compound; space group; theory; result
strontium nickel zirconium oxide (Sr2NiZrO6); Fm-3m; r²SCAN+U; "zz component of the Sr electric-field-gradient tensor in its principal axis system 0.00 ×10²¹ V/m²; zz component of the Ni electric-field-gradient tensor in its principal axis system 0.00 ×10²¹ V/m²; zz component of the Zr electric-field-gradient tensor in its principal axis system 0.00 ×10²¹ V/m²; zz component of the O electric-field-gradient tensor in its principal axis system 10.7 ×10²¹ V/m²; asymmetry parameter η of the O EFG tensor 0.00; magnitude of C_Q(O) 6.65 MHz"
HfP2O7; P-1; r²SCAN; "nearest-neighbour bond length d(P–O) 1.51 angstrom; nearest-neighbour bond length d(Hf–O) 2.05 angstrom"
Li2HgS2; C2/m; r²SCAN; cell volume per atom 22.7 Å^3/atom
potassium samarium dysprosium sulfide (K3Sm2DyS6); C2/m; r²SCAN+rVV10; effective mass of electrons 0.55 m_e